{"compound": "SiH3CH3(ads) → CH3(ads) + SiH3(ads) on Si-terminated WSi2(112) (tetragonal phase) precovered with 16.9×10¹⁴ F atoms/cm²", "system": "1.24 nm² surface supercell", "method": "r2SCAN+rVV10//rev-vdW-DF2", "remark": "the same calculation in rev-vdW-DF2 missed its lab check on clean surfaces' barriers; the layer has a lower arrangement that the search missed; the barrier may be too high, as the path starts above the reactants' lowest state; the surface itself rearranges; counts from the reactant's rearranged layer; the top may be too high, as its layer is in a higher form than the reactant's; may include a further rebuilding of the surface; only an estimate, as no saddle converged; it binds differently on the clean surface", "ΔE_a,app (covered − clean), with gas-phase reference states [eV]": 4.83}
{"compound": "reaction NiCp(NO)* → Ni(cyclo[CCHCHCHCH])(NO)* + H* on Ni-terminated δ-Ni2Si(100) (axes b < a < c) precovered with 13.4 Si per nm²", "system": "1.05 nm² surface supercell", "method": "rev-vdW-DF2", "remark": "this method missed its lab check on clean surfaces' barriers; the surface itself rearranges; it binds differently on the clean surface", "ΔE_a,app (covered − clean), with gas-phase reference states [eV]": 0.87}
{"compound": "reaction TiCpCl3* → TiCpCl2* + Cl* on Al-terminated γ-TiAl(110) precovered with 7.3 CH3 per nm²", "system": "1.37 nm² surface supercell", "method": "rev-vdW-DF2", "remark": "this method missed its lab check on clean surfaces' barriers; the surface itself rearranges; counts from the reactant's rearranged layer; the clean surface's value is doubtful", "ΔE_a,app (covered − clean), with gas-phase reference states [eV]": 0.99}
{"compound": "reaction Mo(CH2CHCH2)Cp(CO)2* → MoCp(CO)2* + CH2CHCH2* on Mo(321) precovered with 10.8 NH per nm²", "system": "1.67 nm² surface supercell", "method": "rev-vdW-DF2", "remark": "this method missed its lab check on clean surfaces' barriers; the clean surface was searched harder than the layer; only an estimate, as no saddle converged; it binds differently on the clean surface; the clean surface's value is doubtful", "ΔE_a,app (covered − clean), with gas-phase reference states [eV]": 5.65}